Simulation summary

Task: estimate the PET-OMat-S (machine-learned potential) result for InAl₄P₃As₂ [No. 160].
Answer: heat of formation -0.5 eV per atom

Task: estimate the optB86b-vdW result for Ga₂GeSiO₇ [No. 8] (remark: doubtful: it includes the strain energy of another functional's geometry).
Answer: heat of formation -2.2 eV per atom

Q: What does LDA give for an atomically thin sheet of VSnS₄ [No. 10] (1-layer slab)?
A: The heat of formation is -0.6 eV per atom.

Task: estimate the PBE result for Hf₂Zr₃TaN₆ [No. 156].
Answer: heat of formation -1.6 eV per atom

Task: estimate the SCAN result for Ge₇Si₅ [No. 146] (remark: doubtful: it includes the strain energy of another functional's geometry).
Answer: heat of formation 0.0 eV per atom

Task: estimate the PBEsol result for ordered FeGe₀.₅Si₀.₅ [No. 187].
Answer: heat of formation -0.3 eV per atom

Task: estimate the PBE result for Fe₂PtPd [No. 47] (remark: doubtful: it includes the strain energy of another functional's geometry).
Answer: heat of formation -0.1 eV per atom

Q: What does PET-OMat-S (machine-learned potential) give for Rh3Pt [Pm-3m]?
A: The heat of formation is 0.0 eV per atom.